DFT results

Crystal	Symmetry	System	Theory	Mean radial shift ⟨Δr⟩ of the defect's first neighbours (negative if inward) [angstrom]	Largest displacement of a host atom [angstrom]
HfPtSi	Pnma, No. 62	neutral Hf-site vacancy (V<sub>Hf</sub>), 24-atom cell	PBE	-0.029	0.126
HfZrMo4	F-43m	neutral Mo vacancy, 24-atom cell	PBEsol	-0.118	0.122
zinc-blende CdTe	F-43m, No. 216	neutral antisite Cd on the Te sublattice (Cd<sub>Te</sub>), 32-atom cell	r²SCAN	0.005	0.012
ordered Al<sub>0.25</sub>In<sub>0.75</sub>P	P-43m, No. 215	neutral antisite Al on the In sublattice (Al<sub>In</sub>), 32-atom cell	PBEsol	-0.136	0.136
LaB6	Pm-3m	neutral La vacancy, 28-atom cell	PBEsol	-0.009	0.012
demicheleite-(I) (BiSI)	-	neutral Bi-site vacancy (V<sub>Bi</sub>), 24-atom cell	r²SCAN	-0.995	2.281
Ta<sub>2</sub>W<sub>2</sub>CN<sub>3</sub>	Cmm2, No. 35	neutral antisite W on the Ta sublattice (W<sub>Ta</sub>), 32-atom cell	LDA	-0.015	0.022
Y2CoGa8	P4/mmm	neutral Ga vacancy (site 3 of 3), 33-atom cell	PBE	-0.032	0.076
Na<sub>2</sub>CaOF<sub>2</sub>	P4/mmm, No. 123	neutral Ca-site vacancy (V<sub>Ca</sub>), 24-atom cell	PBE	0.183	0.520
TaSiC2	P63mc	neutral C vacancy (4-fold site), 32-atom cell	PBEsol	-0.024	0.449
Ru<sub>3</sub>Ga	P6<sub>3</sub>/mmc, No. 194	neutral Ga-site vacancy (V<sub>Ga</sub>), 24-atom cell	PBEsol	-0.060	0.107
ordered In<sub>0.5</sub>Ga<sub>0.5</sub>S<sub>0.25</sub>Se<sub>0.75</sub>	P3m1, No. 156	neutral antisite Se on the S sublattice (Se<sub>S</sub>), 32-atom cell	PBE+D3(BJ)	0.045	0.045
ordered Mg<sub>0.5</sub>Zn<sub>0.5</sub>O	R-3m, No. 166	neutral O-site vacancy (V<sub>O</sub>), under -3% of biaxial strain in the (0001) plane ({111} on the underlying cubic axes), 28-atom cell	PBEsol	-0.077	0.231
MoSi4C5	P3m1	neutral Mo vacancy, 40-atom cell	PBEsol	0.129	0.161
WNb<sub>3</sub>S<sub>7</sub>Se	P3m1, No. 156	neutral antisite W on the Nb sublattice (W<sub>Nb</sub>) (site 3 of 3), 36-atom cell	PBE+D3(BJ)	-0.044	0.045
Ni	Fm-3m	neutral Ni vacancy, 27-atom cell	LDA	-0.028	0.028
MgCdHgS<sub>3</sub>	P3m1, No. 156	neutral S-site vacancy (V<sub>S</sub>) (next to 1 Cd and 3 Mg), 24-atom cell	PBEsol	-0.190	0.782
beta-H<sub>2</sub>NiO<sub>2</sub>	-	neutral H-site vacancy (V<sub>H</sub>), 45-atom cell	r2SCAN+rVV10	0.048	0.448
LaIn<sub>3</sub>	Pm-3m, No. 221	neutral In-site vacancy (V<sub>In</sub>), 32-atom cell	r²SCAN	-0.021	0.039
HfC	I4/mmm, No. 139	neutral Hf-site vacancy (V<sub>Hf</sub>), under +1% of biaxial strain in the (001) plane, 32-atom cell	PBEsol	0.099	0.104
ordered W<sub>0.5</sub>Mo<sub>0.5</sub>SSe	Pm, No. 6	neutral antisite W on the Mo sublattice (W<sub>Mo</sub>) (next to 1 S and 5 Se), 24-atom cell	PBE+D3(BJ)	0.004	0.005
ordered Cd<sub>0.2</sub>Zn<sub>0.8</sub>O	Cm, No. 8	neutral O-site vacancy (V<sub>O</sub>) (site 4 of 5), 30-atom cell	PBEsol	-0.173	0.303
InGaAlSb<sub>3</sub>	P1, No. 1	neutral In-site vacancy (V<sub>In</sub>) (site 2 of 2), 24-atom cell	PBEsol	-0.442	0.518
ordered Sn<sub>0.75</sub>Si<sub>0.25</sub>O<sub>2</sub>	Cmmm, No. 65	neutral O-site vacancy (V<sub>O</sub>) (next to 3 Sn), 24-atom cell	PBE	-0.096	0.156